First-principles data

* Ge(100)(2×1) with 0.5 ML OH and 0.5 ML H paired on each dimer, with OH confined to one side of the row, C atom (in C9H24HfN3; bonded to 3 H and C; one of 3 alike) of the adsorbed product of the step O-H* + Hf(NEtMe)4 → O-Hf(NEtMe)3* + HNEtMe, adsorption density 0.78 nm⁻²: r²SCAN ΔSCF on r²SCAN+rVV10 geometries (remark: not checked against measurements; the product may have lower forms) C 1s XPS chemical shift with respect to C bonded to 3 H and one C in gaseous tetrakis(ethylmethylamido)hafnium -0.46 eV, initial-state part of the C 1s shift (relative to C bonded to 3 H and C in gaseous Hf(NEtMe)4) 0.40 eV, final-state (screening) part of the C 1s shift (relative to C bonded to 3 H and C in gaseous Hf(NEtMe)4) -0.86 eV
* ZrO2 (P42/nmc, tetragonal), molybdenum dopant on a zirconium site (MoZr): HSE06 nearest-neighbour distance dNN of Mo (neighbour: O), charge +2 1.79 Å, Δr(Mo) from the lattice site, q = +2 0.00 Å, nearest-neighbour distance dNN of Mo (neighbour: O), charge +1 1.87 Å, Δr(Mo) from the lattice site, q = +1 0.00 Å, nearest-neighbour distance dNN of Mo (neighbour: O), charge 0 2.00 Å, Δr(Mo) from the lattice site, q = 0 0.01 Å
* WSi2, step along [1-11] on the (110) surface, C11b structure, unreconstructed, one layer high, from the vicinal (3 2 -1) surface with terraces 9.8 Å wide, second lowest-energy edge termination in PBEsol at midway chemical potentials, whose least coordinated atom is Si with 5 neighbours, with 1 more Si atom per period than the crystal and its terraces would have, for the Si atom with 7 neighbours within 3.13 Å: PBEsol displacement u⊥ from the bulk lattice site (normal to the vicinal plane, positive outwards) -0.03 Å, mean bond-length relaxation (d − d_bulk)/d_bulk -0.1 %
* NH2⁻ formation from gaseous ZnF(NH2) by electron-induced ion-pair dissociation, leaving ZnF⁺: r²SCAN-D4//ωB97X-D3(BJ) (remark: not checked against measurements) minimum energy thermochemically required for the reaction at 0 K 12.48 eV
* monolayer NbOCl2 (NbOI2 type), at -2% strain along the halogen-bridged axis with the other axis held, in a form with the cell's two metals shifted opposite ways, on the polar form's lattice: r²SCAN+rVV10 (remark: not checked against measurements) E_tot − E_tot(polar) 11.10 meV per 8-atom cell
* polar orthorhombic (Pca21) HfO2 with V on 6.25% of the cation sites and N on 3.12% of the anion sites, stress-free, one quasi-random Hf30V2O62N2 cell, uniform polarization reversal with the polar and spacer layers swapping roles: r²SCAN+rVV10 (remark: not checked against measurements) polarisation switching barrier 64.1 meV per formula unit, energy difference between the reversed and initial states at fixed dopant positions 21.2 meV per formula unit, spontaneous polarization Ps (half the switched charge along c) 48.1 μC/cm²
* an isolated pair of neutral Ni and Se atoms, lowest electronic state found, classical scattering by the repulsive part of the potential, Ni striking Se at rest, by laboratory energy: scalar-relativistic r²SCAN (remark: not checked against measurements) nuclear stopping cross section per target atom at a projectile energy of 174 eV 305 eV Å², nuclear stopping cross section per target atom at a projectile energy of 523 eV 590 eV Å², nuclear stopping cross section per target atom at a projectile energy of 1743 eV 1080 eV Å², nuclear stopping cross section per target atom at a projectile energy of 5230 eV 1650 eV Å²
* O atom loss from gaseous FeO(OH) to form Fe(OH): PBE0-D3(BJ)//ωB97X-D3(BJ) (remark: not checked against measurements; a ground state's spin is unsure) 0 K bond dissociation energy 4.38 eV
* Ir growth on Ir(111) by thermal ALD with (EtCp)Ir(cod)–CH3CH2I–H2 cycles, doses: 10 Pa for 2 s then 100 Pa for 10 s then 100 Pa for 10 s, with 5 s purges, cod: 1,5-cyclooctadiene: a mean-field microkinetic model on r²SCAN+rVV10//rev-vdW-DF2 (worse than guessing on published processes) (remark: this model missed its lab check; the model has no sink for the precursor's carbon, so any that stays limits growth; self-limited growth) net growth per cycle (GPC) of Ir at 400 °C 1.3 atoms/nm²
* P at the Ir(111)/β-Si3N4(0001) coincidence interface, 1 solute per 1.60 nm², 25:3 surface unit cell match, twist angle 30°, Si3N4 strain 3.2% and 3.2%: r2SCAN (remark: this method missed its lab check; an idealized interface, with no sites tried inside the Si3N4) ΔW_sep per solute atom (Rice-Wang), solute on the Ir fracture surface, negative for embrittlement -1.34 eV, change in the Griffith work of interfacial separation due to the solute (solute on the Ir fracture surface) -0.13 J/m²
* gas-phase reaction SiH2(NMe2)2 → Si(NMe2)2 + H2: ωB97M(2)//PBE0-D3(BJ) (remark: the same calculation in ωB97M-V missed its lab check) ΔH‡_298K for a single step 309.8 kJ/mol
* SiH2CH3 adsorbed on the Ni/Si termination of NiSi(111): RPBE//rev-vdW-DF2 (remark: the same calculation in rev-vdW-DF2 missed its lab check) formation energy (gas-phase references: CH4, SiH4, H2) -0.15 eV
* amorphous In-Zn-O with In:Zn = 1:2, In atom (bonded to 5 O at 2.09 to 2.18 Å), quenched sample no. 1, free of defects: LAK on r²SCAN geometries (remark: such values missed their lab check, which had only other elements; a learned potential made the glass) indium-115 quadrupolar coupling C_Q 199 MHz
* splitting of cyclo[CH(SiCl2)CHCHCHCH] into cyclo[CH(SiCl)CHCHCHCH] and atomic chlorine on silicon-terminated tetragonal MoSi2(112) (all species adsorbed): r²SCAN+rVV10//rev-vdW-DF2 (remark: not checked against measurements; the surface itself rearranges) ΔE_rxn (species adsorbed separately) -0.05 eV
* [Bi(NH3)2(OH)(H2O)3]²⁺(aq), roughly octahedral, singlet: ωB97M-V/SMD//B3LYP-D4 with 12 explicit outer waters combined IAO charge of all outer-sphere H2O molecules 0.19 e
* reaction Mo((CH3)3CN)2* → Mo((CH3)3CN)* + (CH3)3CN* on Si-terminated Mo3Si(110): optB88-vdW//rev-vdW-DF2 (remark: the same calculation in rev-vdW-DF2 missed its lab check) barrier height from the adsorbed reactant to the transition state 1.23 eV
* clean Si(001)-2×1, band of the symmetric N-H stretch of NH2 bonded to Si (one mode per cell) at the reacting site after the step NH3(g) → NH2* + H* (at the two atoms of one dimer (bare Si and bare Si)), 2.4 nm² cell: rev-vdW-DF2 (remark: the product may have lower forms) harm. freq. 3407 1/cm
* HfF2 + H⁺ + 2e⁻ channel in the electron ionization of gas-phase HfHF2: r²SCAN-D4//ωB97X-D3(BJ) (remark: not checked against measurements; the spin-orbit correction may lower a closed shell slightly too much) minimum energy thermochemically required for the reaction at 0 K 16.74 eV
* SiCO glass without hydrogen (carbon content 9 at.%, represented by Si42C10O64), reaction Si-O + HF → Si-F + H-O of one molecule with one Si-O bond, for one 1.67 Å Si–O bond chosen for its low-energy transition state, attacked Si coordinated by 4 O, leaving O by 2 Si, Si–O–Si angle 133°: transition-state theory on r²SCAN+rVV10 (remark: not checked against measurements; the glass is a bond-switching model; no tunnelling or back reaction) log₁₀(k0/s⁻¹) at 25 °C, with the zero-point term absorbed into the prefactor k0 13.0, log10 of the reaction rate constant k in s⁻¹ at 400 °C, starting from the molecular precursor state beside the bond 7.7, log10 of the rate in s⁻¹, normalized per bond, at the equilibrium gas loading for 1 bar and 400 °C 5.0, log₁₀(k0/s⁻¹) at 400 °C, with the zero-point term absorbed into the prefactor k0 12.3, log10 of the reaction rate constant k in s⁻¹ at 900 °C, starting from the molecular precursor state beside the bond 9.4, log10 of the rate in s⁻¹, normalized per bond, at the equilibrium gas loading for 1 bar and 900 °C 5.3
* neutral K atom interacting with a neutral Hf atom in vacuum, lowest-energy electronic solution found: scalar-relativistic r²SCAN energy gap between the two lowest electronic configurations found at 0.4 Å 0.09 eV, energy gap between the two lowest electronic configurations found at 0.45 Å 0.19 eV, energy gap between the two lowest electronic configurations found at 0.5 Å 0.08 eV, energy gap between the two lowest electronic configurations found at 0.6 Å 0.37 eV, energy gap between the two lowest electronic configurations found at 0.7 Å 0.53 eV, energy gap between the two lowest electronic configurations found at 0.8 Å 0.01 eV
* hydroxylated w-ZnO(0001) with a bridging OH coverage of 5.6 nm⁻², surface O atom (bonded to H and Zn, and to Ga of the adsorbate; donating an H bond to O; 0.5 Å above the adsorbate-free surface's top heavy atom) beside the adsorbed product of the step O-H* + GaEt3 → O-GaEt2* + C2H6, adsorption density 0.92 nm⁻²: HSE06 ΔSCF on r²SCAN+rVV10 geometries (remark: its lab check passed, but had no case like this; the slab has an unscreened polarization field; the slab's own field lowers the top's lines by roughly 0.2 eV against the substrate's; the product may have lower forms) O 1s core-electron binding energy (CEBE) from the adsorbate-free substrate's vacuum level on a scale anchored to one measured line 534.33 eV, ΔBE(O 1s) vs. the substrate peak 1.22 eV
* wurtzite GaN (P63mc), Ge on Ga's site next to interstitial H, net spin 1 μB at charge +1 and 0 μB at charge 0, in a metastable form at charge +1: r2SCAN (remark: one charge is never the lowest (negative U); the pair isn't bound at some charges) ΔQ (+1/0) 2.25 amu^½ Å, maximum atomic displacement between charge states +1 and 0 0.26 Å
* amorphous In-Zn-O with In:Zn = 5:1, O atom (bonded to 4 In; 3.24 Å from the defect) at an O vacancy holding one H (charge +1; as H on metal; the missing O was bonded to 3 In; nearest metals In at 2.1 Å, In at 2.3 Å, In at 2.5 Å, In at 3.1 Å and In at 3.2 Å): HSE06 on r²SCAN geometries (remark: such values missed their lab check; a learned potential made the glass) ¹⁷O quadrupole coupling constant (C_Q) 2.28 MHz
* gas-phase formation of Pt(CH3O)Cl(CO)2 and HCl from PtCl2(CO)2 and CH3OH by protonolysis: r²SCAN-D4//ωB97X-D3(BJ) (remark: the same calculation in ωB97M-V missed its lab check on activation energies; one step's saddle wasn't found in DFT) relative enthalpy ΔH of the singlet TS in step 1 of 2 at 298 K (separated reactants as zero) 98.1 kJ/mol